Rb2HCl (P4/mmm, no. 123) | LDA | energy of formation: -1.29 eV per atom
IrTeBr (C2/m, no. 12) | PET-OMat-S+D3(BJ) (machine-learned potential) | energy of formation: -0.33 eV per atom
La2CaSiO6 (R-3, no. 148) | PBEsol | energy of formation: -3.28 eV per atom
Nb4AlSn (I422) | r2SCAN | energy of formation: -0.08 eV per atom
Ag2Mo5 (C2/m, no. 12) | PBEsol | energy of formation: 0.44 eV per atom
Ni4Si (P4/nmm, no. 129) | PBEsol | energy of formation: -0.22 eV per atom
CoLiSi2O6 (R3, no. 146) | HSE06 | energy of formation: -2.27 eV per atom
BaTiO3 (I4/m) | MACE-MPA-0 (machine-learned potential) | energy of formation: -3.09 eV per atom [measured: BaTiO3 (P4mm): formation enthalpy = -1647 kJ/mol, or -3.414 eV/atom (298 K)]
Ru7Ti2 (Fmmm, no. 69) | HSE06 (remark: doubtful: it includes the strain energy of another functional's geometry) | energy of formation: -0.03 eV per atom
Bi2InZr2Hf4 (Amm2, no. 38) | MACE-MPA-0 (machine-learned potential) | energy of formation: -0.14 eV per atom
Sn2CdMgCs4 (C2/m, no. 12) | PET-MAD-S 1.6+D3(BJ) (machine-learned potential) | energy of formation: -0.26 eV per atom
BaPAs (P21/m) | AM05 (remark: doubtful: it includes the strain energy of another functional's geometry) | energy of formation: -0.81 eV per atom
ZnCd2Mg2S5 (P1, no. 1), P1-ordered, unlike-pair fraction 60% | mBEEF (remark: doubtful: it includes the strain energy of another functional's geometry) | energy of formation: -1.13 eV per atom
Pt2TaSe3Te3 (P3m1, no. 156) | MACE-MPA-0 (machine-learned potential) (remark: doubtful: it includes the strain energy of another functional's geometry) | energy of formation: -0.40 eV per atom
Ag3Cu2NiIr (Cm, no. 8) | LDA (remark: doubtful: it includes the strain energy of another functional's geometry) | energy of formation: 0.30 eV per atom
Ba2PtNi3 (R-3m) | r2SCAN | energy of formation: -0.12 eV per atom